DFT results

compound & system & theory & remark & result \\
\hline
H/Si(100)-(2×1) with H-Si-Si-H dimers & etch step (*Si)2(*SiH)CF + HF(g) → (*Si)(*SiH)CHF + *SiF (HF breaking the C-Si back bond; C in place of the reacting Si atom), periodic slab with a lateral area of 1.18 nm² & transition-state theory on HSE06-D3(BJ)//r²SCAN+rVV10 with a ωB97M-V cluster correction & r2SCAN+rVV10 missed its lab check on barriers & log10 of the rate of crossing the barrier in s⁻¹ (from the gas at 1 Torr, per free site, 25 °C) -22.0; log10 of the rate of crossing the barrier in s⁻¹ (from the gas at 1 Torr, per free site, 250 °C) -11.3; log10 of the rate of crossing the barrier in s⁻¹ (from the gas at 1 Torr, per free site, 600 °C) -5.5; log10 of the rate constant of crossing the barrier in s⁻¹ (from the adsorbed state, 25 °C) -17.9; log10 of the rate constant of crossing the barrier in s⁻¹ (from the adsorbed state, 250 °C) -4.9; log10 of the rate constant of crossing the barrier in s⁻¹ (from the adsorbed state, 600 °C) 2.1 \\
amorphous SiO2 with 4.1 OH per nm² & etch step (*O)3SiF + H2(g) → (*O)2SiHF + *OH (H2 breaking the Si-O back bond), at the Si that starts bonded to F at 1.58, O at 1.60, O at 1.61 and O at 1.63 Å, whose 1.63 Å bond breaks, 1.45 nm² cell & transition-state theory on r²SCAN+rVV10 & this method missed its lab check on barriers; one patch of a glass that a learned potential made; one site of one small amorphous model; the reference surface relaxed to a lower form; the surface is metastable, as it has a lower form & log10 of the rate of crossing the barrier in s⁻¹ (from the gas at 1 Torr, per free site, 25 °C) -36.5; log10 of the rate of crossing the barrier in s⁻¹ (from the gas at 1 Torr, per free site, 250 °C) -19.2; log10 of the rate of crossing the barrier in s⁻¹ (from the gas at 1 Torr, per free site, 600 °C) -10.1 \\